At the r²SCAN+rVV10 level, cubic Sc2O3 (110) on cubic BaO (100) shows a W_sep of 1.15 J m-2, a shortest distance across the interface of 2.02 Å and an interface dipole Δ of 1.60 eV.